{"formula": "Rh (fcc) sigma-9 (221)[1-10] symmetric tilt boundary containing Cu", "case": "substitutional at a Rh site 0.6 Å from the GB plane, one solute per 0.87 nm²", "xc": "DFT-r2SCAN", "remark": "this method missed its lab check", "impurity segregation energy with respect to the substitutional position in bulk Rh (negative = attractive) [eV]": -0.09}